First-principles data

Crystal	Case	Theory	Remark	C 1s binding energy shift relative to C bonded to 3 H and C in gas-phase AlEt3 [eV]
α-quartz SiO2(0001) with 9.7 geminal silanols per nm²	C atom (bonded to 3 H and C; one of 3 alike) of intact adsorbed AlEt3, coverage 0.70 per nm²	HSE06 ΔSCF on r2SCAN+rVV10 geometries	not checked against measurements	-0.88